RPBE//r²SCAN+rVV10 gives the reaction SiH4(g) → SiH3* + H* (dissociative adsorption; SiH3 goes to the Sn atom and H to the Si atom) at the two atoms of one dimer (bare Si and bare Sn) on clean Si(001)-(2×1) (2.36 nm² cell) (remark: not checked against measurements) an adsorption energy before reaction (negative if bound) of -0.02 eV and a reaction energy from separated reactants to product of -1.04 eV.
scalar-relativistic Hartree-Fock gives the Al–Ir pair (neutral atoms, isolated) (lowest electronic state found, relative to the separate atoms) (remark: not checked against measurements; lacks spin-orbit coupling, which matters here) a pair interaction energy at an interatomic distance of 1.5 Å of 12.07 eV, a pair interaction energy at an interatomic distance of 1.6 Å of 7.051 eV, a pair interaction energy at an interatomic distance of 1.8 Å of 1.732 eV and a pair interaction energy at an interatomic distance of 2 Å of -0.234 eV.
r²SCAN+rVV10//PBE0-D3(BJ) gives the gas-phase reaction CH3C(O)CHCO → CH3C(CH)O + CO (remark: not checked against measurements; a ground state's spin is unsure) a heat of reaction, ΔH, at 298 K of 334.0 kJ/mol.
ωB97M-V//ωB97X-D3(BJ) predicts that O⁻ production by DEA to gas-phase PbO2 with PbO as the neutral fragment (remark: not checked against measurements) has a 0 K thermochemical limit for the reaction of 0.11 eV.
rev-vdW-DF2 gives the reaction ZnF* + H* → Zn* + HF* on Ru(0001) (remark: this method missed its lab check; the saddle is only one stage's, and another may be higher; DFT didn't follow the whole path) a barrier height from the separately adsorbed reactants of 1.03 eV.
B2GP-PLYP-D3(BJ)//ωB97X-D3(BJ) gives the dissociation of gaseous Al(OSiH3) into Al and SiH3O (remark: not checked against measurements) a D_0 of 5.99 eV.
LC-ωPBE-D3(BJ)/SMD//B3LYP-D4 predicts that the solution-phase reaction H2O2 + GeHF(SiH3)2 → H2O + GeF(OH)(SiH3)2 (solvent: water) (undissociated molecules at 1 mol/L in pure water, no explicit solvent) (remark: checked against only a few measurements) has a ΔrG(25 °C) of -372.0 kJ/mol.
r²SCAN gives a Zn atom (neighbours O at 1.90, 1.93, 1.99 and 2.06 Å; nearest metal Ga at 2.71 Å; 4.25 Å from the defect) at an O vacancy (charge +1; the missing O was bonded to 2 Ga and 2 Zn; nearest metals Ga at 1.9 Å, Zn at 2.4 Å, Zn at 2.4 Å, Ga at 2.7 Å and Ga at 3.5 Å) in amorphous In-Ga-Zn-O (In:Ga:Zn = 1:3:6) (remark: not checked against measurements; a learned potential made the glass; the isotropic part lacks core polarization; this form is never the stable one in HSE06) an isotropic ⁶⁷Zn hyperfine coupling constant of 6.0 MHz, a ⁶⁷Zn HFC tensor principal value of least magnitude of 5.3 MHz, a ⁶⁷Zn hyperfine principal value (intermediate in magnitude) of 5.7 MHz and a ⁶⁷Zn hyperfine principal value (largest in magnitude) of 6.9 MHz.